Q: What does r²SCAN+rVV10 give for the (201) surface of paratellurite (TeO2)?
A: The specific surface energy is 0.7 J m-2.

Task: estimate the r2SCAN result for the WGe2 (101) surface [I4/mmm].
Answer: specific surface energy 1.5 J m-2

Task: estimate the r2SCAN result for the Na5PI2 (10-17) surface [R-3m] (remark: may be polar).
Answer: specific surface energy 0.3 J m-2

Task: estimate the PBEsol result for the ZrTaCo2 (010) surface [Cmcm].
Answer: specific surface energy 1.8 J m-2

Task: estimate the r2SCAN result for the (211) surface of LiGaSn2P4 [I-4] (remark: may be polar).
Answer: specific surface energy 0.8 J m-2

Q: What does r²SCAN+rVV10 give for the (011) surface of AgSbSe [P21/c]?
A: The specific surface energy is 0.3 J m-2.

Task: estimate the PBEsol result for the Ti4MnAl3 (201) surface [P4/mmm].
Answer: specific surface energy 1.9 J m-2

Task: estimate the r2SCAN result for the Sc3ZrO6 (30-1) surface [P2_1/m].
Answer: specific surface energy 1.3 J m-2

Q: What does r2SCAN give for the (102) surface of WFeB [Pnma]?
A: The specific surface energy is 3.2 J m-2.

Task: estimate the r²SCAN+rVV10 result for the Be4As2S (116) surface [P4_2/nmc].
Answer: specific surface energy 0.8 J m-2

Q: What does r2SCAN give for the SrBr2 (100) surface [Pbca]?
A: The specific surface energy is 0.3 J m-2.

Q: What does r2SCAN give for the Li2Sc3AsS4 (01-15) surface [R-3m] (remark: perhaps lowered by a distortion)?
A: The specific surface energy is 0.6 J m-2.